- an adlayer of atomic Cl on Si-terminated Mo3Si(110), 1.35 nm² cell: RPBE//rev-vdW-DF2 (remark: not checked against measurements) mean formation energy per adsorbate (0.7 per nm², against Cl2(g)) -1.58 eV, mean formation energy per adsorbate (3.0 per nm², against Cl2(g)) -1.57 eV, mean formation energy per adsorbate (4.4 per nm², against Cl2(g)) -1.55 eV, mean formation energy per adsorbate (5.9 per nm², against Cl2(g)) -1.55 eV, mean formation energy per adsorbate (7.4 per nm², against Cl2(g)) -1.51 eV, mean formation energy per adsorbate (8.9 per nm², against Cl2(g)) -1.39 eV
- HfZrO<sub>4</sub> (Pc, no. 7), complex formed by a F atom occupying an O lattice site and H in an interstitial position, polar orthorhombic phase, Hf and Zr in alternate (001) planes, charge -1, spin 1/2, on the O site with 1 Hf and 2 Zr at a mean 2.11 Å, about C1 symmetry, nucleus: Zr with 6 O at 2.12 to 2.48 Å, 1 F at 2.15 Å and 1 H at 2.16 Å, with the most spin: r²SCAN on HSE06 geometries (remark: not checked against measurements; this charge is never the stable one) quadrupole coupling eQVzz/h of ⁹¹Zr 32.1 MHz
- amorphous In-Ga-Zn-O (In:Ga:Zn = 10:1:1), O atom (of a hydroxyl; neighbours In at 2.08 Å (which has 5 O), In at 2.13 Å (6 O); H at 0.970 Å; 0.97 Å from the defect) at interstitial H (charge +1; as a hydroxyl; nearest metals In at 2.5 Å, In at 2.7 Å, Ga at 2.7 Å, In at 2.8 Å and In at 2.9 Å): r²SCAN with a full core hole (remark: such values missed their lab check; a learned potential made the glass; includes a lasting rearrangement of the glass) shift of the onset of the O K-edge absorption (relative to the same atom without the defect) 2.00 eV, shift of the centroid of the O K-edge absorption (relative to the same atom without the defect) 1.03 eV
- Al-doped m-HfO<sub>2</sub> (P21/c, 6.25% cation substitution, charge-compensating vacancies at 1.56% of O sites, dopants sequentially filling neighboring cation planes normal to the polar-phase b axis), stress-free, Hf30Al2O63 cell: HSE06 mean static permittivity (at fixed strain) 16.9, lowest principal static permittivity (at fixed strain) 14.6, middle principal static permittivity (at fixed strain) 17.3, highest principal static permittivity (at fixed strain) 18.8
- TiCl<sub>4</sub> adsorbed on the hydroxylated monoclinic ZrO<sub>2</sub> (001) surface (7.5 bridging OH/nm²), coverage 0.93 per nm², intact: ωB97M-V//r²SCAN+rVV10 (remark: not checked against measurements; at best metastable, as a reacted form is lower in r2SCAN+rVV10) adsorption energy (negative if bound) -2.29 eV
- a-In-Zn-O (cation ratio In:Zn = 1:2), O atom (bonded to 3 In and 1 Zn at 2.04 to 2.33 Å), defect-free, quenched sample 2: LAK on r²SCAN geometries (remark: such values missed their lab check; a learned potential made the glass) quadrupole coupling C_Q of ¹⁷O -0.76 MHz
- aqueous-phase scission of the indium–phosphorus bond in InCl<sub>2</sub>(H<sub>2</sub>O)-PH<sub>2</sub> (a molecular model for InP) by HF, 3 further explicit waters, etchant at 1 mol/L, an alternative to the lowest path found, a path on which the metal first binds the new group: ωB97M-V/SMD//B3LYP-D4 (remark: this method missed its lab check; rough, as a constrained structure stands in for a saddle; the metal has fewer neighbors than in many solids, so may react far more easily than its film; the metal may hold too few waters; ωB97M-V's barriers on metals are below measured ones) Gibbs energy barrier at 25 °C (largest rise from the reactants or any minimum reached first) 68.2 kJ/mol
- borosilicate glass with four B to 15 Si (modelled as Si30B8O72), reaction Si-O + HF → Si-F + H-O of one molecule with one Si-O bond, at one 1.61 Å bond picked as typical, with the attacked Si bonded to 4 O, and the leaving O to 2 Si at an angle of 148° to the bond, before the molecule comes: r²SCAN+rVV10 (remark: the glass is a bond-switching model) Bader charge of the attacked Si 3.28 e, Bader charge of the leaving O -1.64 e
- Ta (Im-3m), Bi on Ta's site at the 1/2⟨111⟩ screw dislocation, Burgers vector 1/2⟨111⟩, line along ⟨111⟩, one defect per 8.5 Å of line: RPBE on PBEsol geometries (remark: the same calculation in r2SCAN missed its lab check) binding energy to the dislocation (positive if they attract) 0.12 eV
- isolated Se⁰–Te⁰ atom pair, lowest electronic state found, relative to the separate atoms: scalar-relativistic ωB97M-V (remark: not checked against measurements) interaction energy (0.7 Å apart) 874.4 eV, interaction energy (0.8 Å apart) 532.5 eV, interaction energy (0.9 Å apart) 327.4 eV, interaction energy (1 Å apart) 207.2 eV, interaction energy (1.1 Å apart) 135.1 eV, interaction energy (1.2 Å apart) 89.63 eV
- Ce-doped tetragonal ZrO<sub>2</sub> (P42/nmc) with 12.5% of the cation sites substituted, clamped to the polar phase's (001) plane at 0% biaxial strain, in its own lowest orientation, one quasi-random Zr28Ce4O64 cell: PBEsol (remark: the same calculation in r2SCAN+rVV10 missed its lab check) mean static permittivity (at fixed strain) 54.9, static permittivity normal to the film (at fixed strain, with its fourfold axis in the film's plane) 70.0, lowest principal static permittivity (at fixed strain) 21.8, middle principal static permittivity (at fixed strain) 69.2, highest principal static permittivity (at fixed strain) 73.7
- 4H-SiC (P63mc), O on C's site next to interstitial H, in its lowest form at each charge: HSE06 (remark: not checked against measurements) lowest principal value of the elastic dipole (positive if it expands the crystal) (charge -1, Fermi level at the valence band top) -7.5 eV, middle principal value of the elastic dipole (positive if it expands the crystal) (charge -1, Fermi level at the valence band top) 4.8 eV, highest principal value of the elastic dipole (positive if it expands the crystal) (charge -1, Fermi level at the valence band top) 23.5 eV